Computed values

When the point defect V(Se)⁰ (site 1 of 4) in InAl3Hg2Se8 (#5) (28-atom cell) is calculated with HSE06@PBE, the theoretical largest eigenvalue gap in the neighborhood of the Fermi level is 2.208 eV and the theoretical electronic gap between occupied and empty levels is 2.208 eV.